First-principles data

Q: What does r²SCAN give for Al2CO (space group Pna21, #33)?
A: The electron density of states mass is 0.29 m_e, the effective density of conduction states at 300 K is 4e+18 per cm³, the distance to the next conduction band is 1.32 eV, the hole mass is 1.3 m_e, the hole density of states mass is 2.4 m_e and the effective density of valence states at 300 K is 9.6e+19 per cm³.

Q: What does r²SCAN give for TiCuBi2O6 (space group P21/c, #14)?
A: The electron density of states mass is 21 m_e, the effective density of conduction states at 300 K is 2.4e+21 per cm³, the distance to the next conduction band of its spin is 0.00 eV, the hole mass is 1.4 m_e, the hole density of states mass is 1.4 m_e and the effective density of valence states at 300 K is 4e+19 per cm³.

Task: estimate the r²SCAN result for GaBiGeO5 (space group C2/c, #15).
Answer: electron density of states mass 1.7 m_e, effective density of conduction states at 300 K 5.8e+19 per cm³, distance to the next conduction band 1.49 eV, hole mass 1.6 m_e, hole density of states mass 2.2 m_e and effective density of valence states at 300 K 8.5e+19 per cm³

Q: What does r2SCAN+rVV10 give for CrTeCl (space group P3m1)?
A: The electron density of states mass is 4.3 m_e, the effective density of conduction states at 300 K is 2.2e+20 per cm³, the distance to the next conduction band of its spin is 0.07 eV, the hole mass is 0.82 m_e, the hole density of states mass is 1.8 m_e and the effective density of valence states at 300 K is 5.9e+19 per cm³.

Task: estimate the r²SCAN result for HfLi2Rb2O4 (space group C2/m, #12).
Answer: electron density of states mass 1.3 m_e, effective density of conduction states at 300 K 3.5e+19 per cm³, distance to the next conduction band 0.96 eV, hole mass 3.1 m_e, hole density of states mass 3.3 m_e and effective density of valence states at 300 K 1.5e+20 per cm³

Q: What does r2SCAN+rVV10 give for C5H4NO3PSn (space group P21/c, #14)?
A: The electron density of states mass is 8.4 m_e, the effective density of conduction states at 300 K is 6.1e+20 per cm³, the distance to the next conduction band is 0.00 eV, the hole mass is 5.8 m_e, the hole density of states mass is 6.4 m_e and the effective density of valence states at 300 K is 4e+20 per cm³.

Task: estimate the r2SCAN+rVV10 result for Ba3GeSe4 (space group Pm).
Answer: electron density of states mass 2.1 m_e, effective density of conduction states at 300 K 7.8e+19 per cm³, distance to the next conduction band 1.78 eV, hole mass 2.3 m_e, hole density of states mass 3.4 m_e and effective density of valence states at 300 K 1.5e+20 per cm³

Task: estimate the r²SCAN result for Hf3SnO8 (space group P2).
Answer: electron density of states mass 1.2 m_e, effective density of conduction states at 300 K 3.2e+19 per cm³, distance to the next conduction band 1.07 eV, hole mass 3.7 m_e, hole density of states mass 5.8 m_e and effective density of valence states at 300 K 3.5e+20 per cm³

Q: What does r²SCAN give for alpha-Sr2V2O7 (space group P-1)?
A: The electron density of states mass is 11 m_e, the effective density of conduction states at 300 K is 8.9e+20 per cm³, the distance to the next conduction band is 0.00 eV, the hole mass is 32 m_e, the hole density of states mass is 13 m_e and the effective density of valence states at 300 K is 1.1e+21 per cm³.

Q: What does r2SCAN+U give for UGeO4 (space group I41/amd, #141)?
A: The electron density of states mass is 12 m_e, the effective density of conduction states at 300 K is 9.9e+20 per cm³, the distance to the next conduction band of its spin is 0.09 eV, the hole mass is 15 m_e, the hole density of states mass is 14 m_e and the effective density of valence states at 300 K is 1.4e+21 per cm³.

Q: What does r2SCAN+rVV10 give for C13H18N2O4 (space group Cc, #9)?
A: The electron density of states mass is 11 m_e, the effective density of conduction states at 300 K is 8.8e+20 per cm³, the distance to the next conduction band is 0.00 eV, the hole mass is 36 m_e, the hole density of states mass is 17 m_e and the effective density of valence states at 300 K is 1.8e+21 per cm³.

Q: What does r²SCAN give for Zn3PrP3 (space group P63/mmc, #194)?
A: The electron density of states mass is 1.1 m_e, the effective density of conduction states at 300 K is 2.9e+19 per cm³, the distance to the next conduction band is 0.03 eV, the hole mass is 0.44 m_e, the hole density of states mass is 0.71 m_e and the effective density of valence states at 300 K is 1.5e+19 per cm³.

Task: estimate the r2SCAN+rVV10 result for Ca2Cs3At2Cl5 (space group I4/mmm, #139).
Answer: electron density of states mass 0.39 m_e, effective density of conduction states at 300 K 6.1e+18 per cm³, distance to the next conduction band 0.00 eV, hole mass 2.1 m_e, hole density of states mass 5.1 m_e and effective density of valence states at 300 K 2.9e+20 per cm³

Task: estimate the r2SCAN+rVV10 result for AgF2 (space group Immm, #71).
Answer: electron density of states mass 7.2 m_e, effective density of conduction states at 300 K 4.8e+20 per cm³, distance to the next conduction band of its spin 4.44 eV, hole mass 4.3 m_e, hole density of states mass 5.0 m_e and effective density of valence states at 300 K 2.8e+20 per cm³

Task: estimate the r²SCAN result for PrKP4O12 (space group C2/c, #15).
Answer: electron density of states mass 0.53 m_e, effective density of conduction states at 300 K 9.6e+18 per cm³, distance to the next conduction band 0.21 eV, hole mass 6.5 m_e, hole density of states mass 8.5 m_e and effective density of valence states at 300 K 6.2e+20 per cm³

Task: estimate the r2SCAN+U result for Li4Cr3VO8 (space group P2/m).
Answer: electron density of states mass 22 m_e, effective density of conduction states at 300 K 2.6e+21 per cm³, distance to the next conduction band of its spin 1.05 eV, hole mass 21 m_e, hole density of states mass 17 m_e and effective density of valence states at 300 K 1.8e+21 per cm³